With PW91, we obtain for a neutral H interstitial in NiO [R-3m] (28-atom cell) (remark: doubtful: the moment doesn't fit the electron count, so bands are partly filled on this k-mesh) a net spin magnetisation per cell of 0.812 μB and a largest local spin magnetic moment μ_spin of 1.347 μB.

With PBEsol, we obtain for F substituting for O in a sheet of CdH2O2 (1 in 14) (remark: doubtful: the moment doesn't fit the electron count, so bands are partly filled on this k-mesh) a net spin magnetisation per cell of 0.555 μB and a largest local spin magnetic moment μ_spin of 0.009 μB.

Calculations on a neutral Sc vacancy (site 3 of 3) in Sc3GaAlN5 [Cm] (30-atom cell) with r²SCAN (remark: doubtful: the moment doesn't fit the electron count, so bands are partly filled on this k-mesh) yield a net spin magnetisation per cell of 1.583 μB and a largest local spin magnetic moment μ_spin of 0.563 μB.

With PBEsol, we obtain for V_N^0 (site 3 of 6) in GaAlB4N6 [Pm] (supercell of 24 atoms) a net spin magnetisation per cell of 1 μB and a largest local spin magnetic moment μ_spin of 0.163 μB.

Calculations on Zn_Ga (site 3 of 3) in AlGa3N3P [Cm] (5.56% Zn doping) with r2SCAN+D4 (remark: doubtful) yield a net spin magnetisation per cell of 0.333 μB and a largest local spin magnetic moment μ_spin of 0.054 μB.

With optB88-vdW, we obtain for SnIn7Sb6As2 [Fmm2] (two solute atoms near each other) (remark: doubtful) a net spin magnetisation per cell of 0.393 μB and a largest local spin magnetic moment μ_spin of 0.040 μB.

With PBE, we obtain for As_S in zinc blende beryllium sulphide [F-43m] (6.25% As doping) (remark: doubtful) a net spin magnetisation per cell of 0.093 μB and a largest local spin magnetic moment μ_spin of 0.021 μB.

Calculations on V_In^0 (6-fold site) in orthorhombic barium indate (supercell of 36 atoms) with PBEsol (remark: doubtful: the moment doesn't fit the electron count, so bands are partly filled on this k-mesh) yield a net spin magnetisation per cell of 2.667 μB and a largest local spin magnetic moment μ_spin of 0.329 μB.

Calculations on V_O^0 (next to 1 Al and 1 Nb) in barium aluminum niobate (Ba2AlNbO6) [P4/mmm] (supercell of 30 atoms) with PBEsol (remark: doubtful: the moment doesn't fit the electron count, so bands are partly filled on this k-mesh) yield a net spin magnetisation per cell of 1 μB and a largest local spin magnetic moment μ_spin of 0.169 μB.

With PBE, we obtain for V_Fe^0 in iron trigallide (FeGa3) [P42/mnm] (supercell of 32 atoms) (remark: doubtful: the moment doesn't fit the electron count, so bands are partly filled on this k-mesh) a net spin magnetisation per cell of 1.334 μB and a largest local spin magnetic moment μ_spin of 0.634 μB.

Calculations on N_O (site 1 of 4) in SnZnCdO4 [Pmc21] (12.5% N doping) with PBE (remark: doubtful: the k-mesh, or the interpolation on it, may be too coarse) yield a net spin magnetisation per cell of 1.029 μB.

With r2SCAN+rVV10, we obtain for V_Ga^0 in Al3GaO6 [R3] (supercell of 40 atoms) a net spin magnetisation per cell of 3 μB and a largest local spin magnetic moment μ_spin of 0.478 μB.

Calculations on Al substituting for Si in MgSiN2 [P3m1] (1 in 9) with PBEsol (remark: doubtful: the moment doesn't fit the electron count, so bands are partly filled on this k-mesh) yield a net spin magnetisation per cell of 0.778 μB and a largest local spin magnetic moment μ_spin of 0.207 μB.

Calculations on F substituting for O (site 2 of 3) in TiGe3O8 [Cmmm] (1 in 16) with PBE (remark: doubtful) yield a net spin magnetisation per cell of 0.975 μB and a largest local spin magnetic moment μ_spin of 0.397 μB.

Calculations on N_Ge^0 in GeSi2N4 [Cc] (supercell of 28 atoms) with PBE+D2 yield a net spin magnetisation per cell of 1 μB and a largest local spin magnetic moment μ_spin of 0.165 μB.

Calculations on a neutral Li interstitial in Sc3InN4 [Pmmm] (32-atom cell) with r²SCAN (remark: doubtful) yield a net spin magnetisation per cell of 0.182 μB and a largest local spin magnetic moment μ_spin of 0.016 μB.

With PBEsol, we obtain for P_O (site 2 of 4) in NbTaY2O8 [C2] (6.25% P doping) a net spin magnetisation per cell of 1 μB and a largest local spin magnetic moment μ_spin of 0.308 μB.

Calculations on a neutral Zn vacancy (site 2 of 3) in MgZnO2 [P3m1] (36-atom cell) with PBE yield a net spin magnetisation per cell of 1.97 μB and a largest local spin magnetic moment μ_spin of 0.329 μB.

Calculations on V_N^0 (site 2 of 8) in GeSi5N8 [Pm] (supercell of 28 atoms) with r²SCAN yield a net spin magnetisation per cell of 1 μB and a largest local spin magnetic moment μ_spin of 0.076 μB.

Calculations on a neutral Cu-on-As antisite in EuCuAs [P63/mmc] (24-atom cell) with r²SCAN yield a net spin magnetisation per cell of 56.57 μB and a largest local spin magnetic moment μ_spin of 6.497 μB.

With r2SCAN+D4, we obtain for V_Al^0 in GaAl3P4 [P-43m] (supercell of 32 atoms) (remark: doubtful) a net spin magnetisation per cell of 3 μB and a largest local spin magnetic moment μ_spin of 0.305 μB.

Calculations on V_Sc^0 (site 1 of 4) in AlInSc4N6 [Cm] (supercell of 36 atoms) with PBE (remark: doubtful: the moment doesn't fit the electron count, so bands are partly filled on this k-mesh) yield a net spin magnetisation per cell of 1.891 μB and a largest local spin magnetic moment μ_spin of 0.294 μB.

With rev-vdW-DF2+U, we obtain for N substituting for O in tetragonal LaVO4 [I41/amd] (4.17% N) a net spin magnetisation per cell of 1.002 μB and a largest local spin magnetic moment μ_spin of 0.516 μB.

With HSE06, we obtain for V_In^0 in AlInSb2 [Pmn21] (supercell of 32 atoms) a net spin magnetisation per cell of 1 μB and a largest local spin magnetic moment μ_spin of 0.145 μB.

With r2SCAN+rVV10, we obtain for Bi_Se (site 1 of 3) in MoW3S5Se3 [Cm] (on 1 of 6 sublattice sites) (remark: doubtful: the moment doesn't fit the electron count, so bands are partly filled on this k-mesh) a net spin magnetisation per cell of 0.875 μB and a largest local spin magnetic moment μ_spin of 0.147 μB.

With PBE, we obtain for Sn_In (next to 4 As) in Ga4In2P3As3 [P3m1] (on 1 of 6 sublattice sites) (remark: doubtful) a net spin magnetisation per cell of 0.246 μB and a largest local spin magnetic moment μ_spin of 0.035 μB.

With LDA, we obtain for As_Se (site 1 of 3) in SnHf2Se6 [P-3m1] (on 1 of 24 sublattice sites) (remark: doubtful) a net spin magnetisation per cell of 0.333 μB and a largest local spin magnetic moment μ_spin of 0.035 μB.

Calculations on V_K^0 in potassium chloroplatinite (K2PtCl4) [P4/mmm] (supercell of 28 atoms) with LDA yield a net spin magnetisation per cell of 0.998 μB and a largest local spin magnetic moment μ_spin of 0.146 μB.

With r²SCAN, we obtain for Cu_Mg (site 2 of 2) in TiMgGeO5 [Amm2] (on 1 of 6 sublattice sites) a net spin magnetisation per cell of 1 μB and a largest local spin magnetic moment μ_spin of 0.661 μB.

Calculations on V_As^0 in wurtzite aluminum arsenide (supercell of 72 atoms) with PBEsol (remark: doubtful) yield a net spin magnetisation per cell of 0.500 μB and a largest local spin magnetic moment μ_spin of 0.032 μB.

With r2SCAN+rVV10, we obtain for Te_I in bismuth selenoiodide (BiSeI) [Pnma] (on 1 of 8 sublattice sites) a net spin magnetisation per cell of 1 μB and a largest local spin magnetic moment μ_spin of 0.430 μB.

Calculations on Ga_P^0 (site 3 of 5) in Ga6P5As [P3m1] (supercell of 36 atoms) with r²SCAN (remark: doubtful: the moment doesn't fit the electron count, so bands are partly filled on this k-mesh) yield a net spin magnetisation per cell of 0.956 μB and a largest local spin magnetic moment μ_spin of 0.122 μB.